Calculated properties

| formula | space group | theory | result |
|---|---|---|---|
| La4Cu6MgS10 | P-1 | r2SCAN | nearest neighbours (Cu–S) 2.26 Å; nearest neighbours (Mg–S) 2.58 Å; nearest neighbours (La–S) 2.88 Å |
| La3Pt2Zn2Ge4 | Immm, orthorhombic | r2SCAN | nearest neighbours (Pt–Ge) 2.48 Å; nearest neighbours (Zn–Ge) 2.58 Å; nearest neighbours (La–Ge) 3.24 Å; nearest neighbours (La–Pt) 3.24 Å |
| Mn2Pt3Cu3 | Pmmm, orthorhombic | r2SCAN | nearest neighbours (Cu–Cu) 2.64 Å; nearest neighbours (Pt–Cu) 2.64 Å; nearest neighbours (Mn–Cu) 2.65 Å; nearest neighbours (Mn–Pt) 2.65 Å |
| ScRuPdGa | F-43m, cubic | r2SCAN | nearest neighbours (Ru–Ga) 2.70 Å; nearest neighbours (Sc–Pd) 2.70 Å; nearest neighbours (Sc–Ru) 2.70 Å |
| BaCa2Ag2 | P21/m | r2SCAN | nearest neighbours (Ag–Ag) 2.99 Å; nearest neighbours (Ca–Ag) 3.04 Å; nearest neighbours (Ba–Ag) 3.32 Å |
| W2Mo3Si3 | Ibam, orthorhombic | r2SCAN | nearest neighbours (Mo–Mo) 2.45 Å; nearest neighbours (Si–Si) 2.45 Å; nearest neighbours (Mo–Si) 2.52 Å; nearest neighbours (W–Si) 2.54 Å |
| Ti2Nb3B6 | Cmmm, orthorhombic | r2SCAN | nearest neighbours (B–B) 1.81 Å; nearest neighbours (Ti–B) 2.33 Å; nearest neighbours (Nb–B) 2.39 Å |
| Mg2InN | Cmcm, orthorhombic | r2SCAN | nearest neighbours (Mg–N) 2.09 Å; nearest neighbours (In–In) 2.87 Å |